First-principles data

a 4-atom Mg cluster on α-cristobalite SiO2(101) with 2.4 OSiMe3 and 2.4 OH per nm², lowest form found, unreacted with the surface; HSE06+D3(BJ)//r²SCAN+rVV10 (remark: the same calculation in r2SCAN+rVV10 missed its lab check; includes a change of depth between the clusters); reaction energy for dissociation into adsorbed fragments of 2 and 2 atoms: 0.25 eV
Cu_4 on unpassivated Ge(100) p(2×2) (buckled-dimer reconstruction), most favorable adsorption geometry found, cluster unreacted with the surface; r²SCAN+rVV10 (remark: this method missed its lab check; includes a change of depth between the clusters); reaction energy for dissociation into adsorbed fragments of 2 and 2 atoms: -0.20 eV
Cu_4/θ-TaN(0001) with 1 ML NH occupying the next N sites, most favorable adsorption geometry found, cluster unreacted with the surface; PBEsol (remark: the same calculation in r2SCAN+rVV10 missed its lab check; rests on an intact structure that is metastable against reacting with the surface; an idealized termination); reaction energy for dissociation into adsorbed fragments of 2 and 2 atoms: 1.22 eV